Calculated properties

r2SCAN run on Mg2AlBiO6 (space group R3), neutral O vacancy (site 2 of 2), 40-atom cell, from the pure elements finished: formation enthalpy = 2.0 eV
rSCAN run on KAgSiF6 (space group P312), neutral K interstitial, 27-atom cell, from the pure elements (remark: doubtful: it includes the strain energy of another functional's geometry) finished: formation enthalpy = -1.1 eV
r2SCAN run on Li6NCl3 (space group P-3m1), neutral Cl on the N site, 40-atom cell, from the pure elements finished: formation enthalpy = 2.2 eV
PBEsol run on NiO (space group Fm-3m), neutral Ni vacancy, 32-atom cell, O-rich (remark: not the ground state; doubtful) finished: formation enthalpy = -2.7 eV